Q: What does DFT-r2SCAN give for Cu₃O in P3̄1m, No. 162?
A: The resistivity from phonons at 300 K (in the basal plane) is 41.20 μΩ cm, the resistivity from phonons at 300 K (along c) is 22.07 μΩ cm, the electron-phonon coupling constant λ is 0.140 and the electrons' mean free path at 300 K is 10.42 nm.